Calculated properties

We ran HSE06 ΔSCF on r²SCAN+rVV10 geometries on a surface O atom (bonded to Ga, Zn and In; 2.6 Å below the adsorbate-free surface's top heavy atom) beside intact adsorbed RuCp2 on pristine surface of amorphous InGaZnO4 (0.86 nm⁻² coverage) (remark: its lab check passed, but had no case like this; one small patch, and a learned potential made the glass; a bond of the surface opens) and found that its O 1s binding energy (referenced to the vacuum level of the adsorbate-free surface, calibrated to one measured line) is 535.99 eV and its ΔE_B(O 1s) relative to the substrate line is -0.05 eV.

We ran HSE06 on r²SCAN geometries on an O atom (bonded to 3 In and 1 Zn; 3.10 Å from the defect) at interstitial H (charge +1; as a hydroxyl; nearest metals Zn at 2.2 Å, Zn at 2.4 Å, Zn at 2.5 Å, In at 2.6 Å and In at 2.7 Å) in a-In-Zn-O (cation ratio In:Zn = 1:1) (remark: such values missed their lab check; a learned potential made the glass; includes a lasting rearrangement of the glass) and found that its nuclear quadrupole coupling constant C_Q of ¹⁷O is 3.23 MHz.

When gaseous SnI4 (name: tin tetraiodide) is calculated with CCSD(T)//ωB97X-D3(BJ) (remark: not checked against measurements), the vertical IP is 9.58 eV, the AIE is 9.17 eV and the adiabatic electron affinity E_ea is 2.73 eV.

When the short-circuited W(110)/Pca2_1-Hf0.5Zr0.5O2(001)/W(110) heterostructure (8 cation planes thick, ordered alloy, bcc W strained to fit the film, abrupt single-domain model, polarization counted from cubic fluorite, with 1 O removed for each outermost cation at its top interface, polarized away from the top interface) is calculated with PBEsol on r²SCAN+rVV10 geometries (remark: not checked against measurements), the Φ_n(top interface) − Φ_n(stoichiometric top interface) is -0.11 eV.